DFT results

GW (G₀W₀@PBE) run on Al3PAs2 (Imm2), +1% uniaxial strain along [100] finished: computed electronic band gap = 2.11 eV
HSE03 run on magnesium metavanadate (MgV2O6) (C2/m, #12), pressurized to 8 GPa finished: computed electronic band gap = 3.59 eV